{"formula": "ZrLaN2", "sg": "No. 166", "case": "P_N center, 1 in every 14 substituted", "xc": "TASK", "electronic density of states near the Fermi level (within about 0.4 eV) [states/eV per atom]": 0.253}
{"formula": "Zn2AuLa8", "sg": "No. 2", "xc": "r²SCAN", "electronic density of states near the Fermi level (within about 0.4 eV) [states/eV per atom]": 1.043}
{"formula": "BiSr4Te3", "sg": "No. 221", "case": "S_Te center, 1 in every 12 substituted", "xc": "HSE", "electronic density of states near the Fermi level (within about 0.4 eV) [states/eV per atom]": 0.440}
{"formula": "La3Ag4Sn2Ge2", "sg": "C2/m", "xc": "GGA-PBEsol", "electronic density of states near the Fermi level (within about 0.4 eV) [states/eV per atom]": 0.312}
{"formula": "RuMoTaTi", "sg": "No. 216", "case": "Hf_Mo center, 1 in every 8 substituted", "xc": "HSE", "electronic density of states near the Fermi level (within about 0.4 eV) [states/eV per atom]": 0.472}
{"formula": "Sc4Si3", "sg": "No. 220", "case": "C_Si center, 1 in every 12 substituted", "xc": "r²SCAN+SOC", "electronic density of states near the Fermi level (within about 0.4 eV) [states/eV per atom]": 0.428}
{"formula": "Al2Rh2FeMnTi2", "sg": "No. 115", "xc": "HSE", "electronic density of states near the Fermi level (within about 0.4 eV) [states/eV per atom]": 0.210, "spin polarization around the Fermi energy [%]": 26.62, "max. atomic spin moment ms [μ_B]": 3.368}
{"formula": "FeRh2In", "sg": "Fm-3m", "case": "Cu substituting for Rh, 1 in 16", "xc": "GGA-PBEsol", "electronic density of states near the Fermi level (within about 0.4 eV) [states/eV per atom]": 0.970, "spin polarization around the Fermi energy [%]": -69.00, "total spin magnetic moment of the cell [μ_B]": 32.5, "max. atomic spin moment ms [μ_B]": 3.253}
{"formula": "V2CS", "sg": "No. 166", "case": "Va_C[0] center, periodic cell with 28 atoms", "xc": "r²SCAN+D3(BJ)", "electronic density of states near the Fermi level (within about 0.4 eV) [states/eV per atom]": 0.602}
{"formula": "nickel monosilicide", "sg": "No. 59", "xc": "GAM", "remark": "doubtful: it relaxed to a cell whose proportions differ from the given one's by over 8%", "electronic density of states near the Fermi level (within about 0.4 eV) [states/eV per atom]": 0.260}
{"formula": "Hf2TaSe4Te2", "sg": "P3m1", "case": "neutral Ta vacancy, 36-atom cell", "xc": "optB88-vdW", "electronic density of states near the Fermi level (within about 0.4 eV) [states/eV per atom]": 0.274}
{"formula": "GaPt7Ca2P3", "sg": "No. 22", "case": "Se_P center (4-fold site), 1 in every 12 substituted", "xc": "r²SCAN", "electronic density of states near the Fermi level (within about 0.4 eV) [states/eV per atom]": 0.298}
{"formula": "BiPd4Pt", "sg": "No. 12", "case": "Pb_Bi center, 1 in every 6 substituted", "xc": "optB88-vdW", "electronic density of states near the Fermi level (within about 0.4 eV) [states/eV per atom]": 0.813}
{"formula": "PtCo2W", "sg": "No. 123", "xc": "r²SCAN", "electronic density of states near the Fermi level (within about 0.4 eV) [states/eV per atom]": 1.036}
{"formula": "K3ZnF6", "sg": "P-1", "xc": "r²SCAN+D3(BJ)-ATM", "electronic density of states near the Fermi level (within about 0.4 eV) [states/eV per atom]": 0.572}
{"formula": "Cu4Sc2YMg", "sg": "No. 166", "case": "Fe_Cu center (11-fold site), 1 in every 16 substituted", "xc": "r²SCAN", "electronic density of states near the Fermi level (within about 0.4 eV) [states/eV per atom]": 0.605}